Calculated properties

crystal  case  functional  bond length d_Si–Br in the product for the bond formed in the reaction [Å]
dimerized Si(100)-(2×1) with one terminal Si-H bond per dimer atom  etch step (*Si)2(*SiH)Si• + HBr(g) → (*Si)2(*SiH)SiBr + H(g) (the dangling bond taking Br from HBr), 1.18 nm² cell  r2SCAN+rVV10  2.25